Simulation summary

Ba$_3$Bi$_2$Si$_3$O$_{12}$ in P2$_1$/m by HSEsol -> calculated energy gap 4.23 eV
RbMn4AsS3 in I4mm by DFT-HSE06 -> calculated minimum direct band gap 0.92 eV